DD-PBE0 on HSE06 geometries run on rutile SnO2 [P42/mnm], rhodium atom occupying a tin lattice site, charge 0, spin 1/2, about D2h symmetry, nucleus: Sn with 6 O at 2.05 to 2.10 Å, 3.7 Å from the atom with the most spin, mean of 4 alike (remark: the isotropic part lacks core polarization) finished: isotropic ¹¹⁹Sn hyperfine coupling constant A_iso = 31.3 MHz, anisotropic ¹¹⁹Sn hyperfine coupling constant b (A∥ = a + 2b) = 0.90 MHz